Simulation summary

| formula | space group | system | theory | result |
|---|---|---|---|---|
| MgZnTeS | R3m, rhombohedral | - | r2SCAN+rVV10 | phonon thermal conductivity κph in the direction where it is highest, from the Boltzmann equation with r2SCAN at 300 K 17.44 W m⁻¹ K⁻¹ |
| tetradymite-type Sb2Te2Se | R-3m | - | rev-vdW-DF2 | ρ_calc 6.19 g/cm³; energy relative to competing phases -10 meV per atom |
| InSbS | C2/m, monoclinic | - | r2SCAN+rVV10 | shear modulus G 11 GPa; Young's modulus E 28 GPa |
| KSc5Se8 | C2/m | (20-1) surface | r2SCAN+rVV10 | VBM depth below vacuum 4.8 eV |
| Ca4Cu | C2/m, monoclinic | - | DFT-r2SCAN | shear modulus G 7 GPa; Young's modulus E 20 GPa |
| NaAuSn | Pnma, orthorhombic | - | DFT-r2SCAN | calculated band gap 0.0 eV |
| YTaN2 | Pnma | - | DFT-r2SCAN | mean atomic volume 13 A^3/atom |
| Na5YO4 | Pbca, orthorhombic | temperature: 300, mass of: Y, mass: 23.0 | Boltzmann equation in PET-MAD, on a structure that the potential relaxed and DFT didn't, with Y's mass set to 23 | proportion of lattice thermal conductivity due to intermode tunnelling at 300 K (Boltzmann transport, ML interatomic potential, modified mass for one element) 28.71 %; proportion of heat-carrying phonon scattering due to 4-phonon interactions at 300 K (Peierls-Boltzmann equation, machine-learning force field, one element assigned a different mass) 5.1 %; κ-weighted median phonon MFP at 300 K with mass substitution on one element (Boltzmann transport, ML force field) 26.9 nm; lattice thermal conductivity along the a axis at 300 K from the Boltzmann transport equation using a machine learning interatomic potential, with the mass of one element altered 2.83 W m⁻¹ K⁻¹; κph,b (300 K, BTE with an ML potential, modified mass for one atomic species) 2.91 W m⁻¹ K⁻¹; lattice thermal conductivity along the c axis at 300 K (BTE, machine-learning potential) with the atomic mass of one element changed 2.84 W m⁻¹ K⁻¹ |